DFT results

single Mo adatom on Si(111), with one CH3 on each top Si atom, unreacted with the surface / HSE06+D3(BJ)//r²SCAN+rVV10 (remark: the same calculation in r2SCAN+rVV10 missed its lab check; an atom lies within the surface) / adatom binding energy E_b, free-atom reference (positive = bound) 1.97 eV
a single Ir adatom on TiN(111), with a full layer of F in the places of the next N, including any reaction with the surface / DFT-PBEsol (remark: the same calculation in r2SCAN+rVV10 missed its lab check; it reacts with the surface, and a lower structure may well be missing; an idealized termination) / adatom binding energy E_b, free-atom reference (positive = bound) 5.41 eV